According to PET-OMAD-S (machine-learned potential), Ga3Al2N4As (R3m) has a heat of formation of -0.67 eV per atom.
According to DFT (LDA), In2GaAs3 (P3m1) (remark: doubtful: it includes the strain energy of another functional's geometry) has a heat of formation of -0.22 eV per atom.
At the revTPSS level, Co2CuAl (P4/mmm) (remark: doubtful: it includes the strain energy of another functional's geometry) shows a heat of formation of -0.09 eV per atom.
At the rev-vdW-DF2 level, AlB2N3 (Cmcm) shows a heat of formation of -1.02 eV per atom.